{"formula": "Sr2ThSi4O12", "sg": "P4/nbm", "case": "(100) surface", "xc": "DFT-PBEsol", "surface energy per unit area [J/m^2]": 1.01}
{"formula": "LaSn", "sg": "Pnma", "xc": "DFT-r2SCAN", "cell volume per atom [Å3/atom]": 32.2}
{"formula": "Li12 Mg1 Na3 O48 Si1 V15", "sg": "P1", "case": "nonmagnetic calculation", "xc": "DFT-r2SCAN", "crystal density [g/cm³]": 3.02, "cohesive energy of the solid [eV atom⁻¹]": 5.47}
{"formula": "zinc-blende magnesium telluride", "case": "Hᵢ", "xc": "r²SCAN+rVV10", "interstitial hydrogen binding energy [eV]": -1.89, "relaxation volume of one H interstitial [Å^3]": 1.2, "change in total magnetic moment of the cell on adding one H atom [μ_B]": 1}
{"formula": "Be4 Cd1 Te5", "sg": "Pmn2₁", "xc": "DD-RSH-CAM with spin-orbit coupling", "calculated bandgap energy [eV]": 1.95}
{"formula": "Ca2 Mn1 Mo7 Na1 O32 Sr5", "sg": "P4̄", "xc": "DFT-HSE06", "bandgap calculated with spin–orbit coupling (SOC) [eV]": 2.35}
{"formula": "CoFe3N4", "sg": "P-43m", "xc": "DFT-r2SCAN", "formation energy from the elements [eV atom⁻¹]": -0.06}
{"formula": "As3 Ca2 Sr3", "sg": "P6₃/mcm", "xc": "r²SCAN+rVV10", "remark": "the magnetic order is undecided", "site magnetic moment (max.) [μ_B]": 0.06, "magnetization [T]": 0.05, "modulus of the electron spin polarization P(EF) [%]": 29}
{"formula": "As1 Ni3 Si4 Zn1", "sg": "C2/c", "xc": "DFT-r2SCAN", "bulk modulus B [GPa]": 148}
{"formula": "B8 F4 O13 Sr3", "sg": "Cm", "xc": "DFT-r2SCAN", "cell volume per atom [Å3/atom]": 9.3}
{"formula": "O14 Pb1 Ru4 Tl3", "sg": "R3̄m", "xc": "DFT-r2SCAN", "remark": "the magnetic order is undecided", "net magnetization [μB/atom]": 0.00}
{"formula": "beta-NaFeO2-type cadmium germanium nitride(100)", "case": "atoms: as cut", "xc": "r²SCAN+rVV10", "E_vac − E_VBM (semilocal DFT) [eV]": 6.14, "depth of the conduction band minimum below the vacuum level in semilocal DFT [eV]": 4.68}
{"formula": "Cs1 Si1 Te2", "sg": "P1", "xc": "DFT-r2SCAN", "net magnetization [μB/atom]": 0.00}
{"formula": "Fe4 Si1 Sn1 Ti2", "sg": "P4/mmm", "xc": "DFT-r2SCAN", "shear modulus μ [GPa]": 148, "elastic modulus (E) [GPa]": 352}
{"formula": "Cr5 O12", "sg": "Ia3̄d", "xc": "r²SCAN+U", "formation energy from the elements [eV atom⁻¹]": -1.79, "measured": "Cr5 O12 (Pbcn): formation enthalpy -2935.1 kJ/mol, or -1.7894 eV/atom (298 K)"}
{"formula": "GdSiPN4", "sg": "I-4", "xc": "DFT-r2SCAN", "remark": "the magnetic order is undecided", "site magnetic moment (max.) [μ_B]": 6.91, "magnetization [T]": 0.95, "ferromagnetic stabilization energy relative to the lowest competing magnetic order [meV per magnetic atom]": 0.0}